{"compound": "potassium thallium tungsten oxide (KTlWO4)", "space_group": "No. 12", "method": "HSE06 hybrid DFT", "theoretical band gap [eV]": 5.06}